Simulation summary

[derived from DFT (r²SCAN)] AgMg2GaTe4 (I-4): band gap of the r2SCAN run from which G0W0 starts = 1.59 eV
[r²SCAN+rVV10] CuScSe2 (C2/m): formation energy = -1.29 eV/atom
[the RPA on the bulk modulus (on r²SCAN's orbitals)] orthorhombic LaScO3: bulk modulus by the RPA = 172.4 GPa
[r²SCAN+rVV10] KCl5 (P-1), (010) surface plane: surface energy = 0.13 J/m2
[r²SCAN+U] Mn3(PO4)2 (P21/c) (remark: the magnetic order is undecided): magnetic moment = 0.38 μB/atom
[r²SCAN+rVV10] YV6Sn6 (P6/mmm): density = 7.75 g/cm³, energy above competing phases = -2 meV/atom, cohesive energy = 4.51 eV/atom, states at Fermi level = 0.31 per eV per atom
[r²SCAN] Nb3Cr3C (Fd-3m): bulk modulus = 250 GPa
[r²SCAN+rVV10] monoclinic Cu2GeS3, (010) surface plane: surface energy = 0.64 J/m2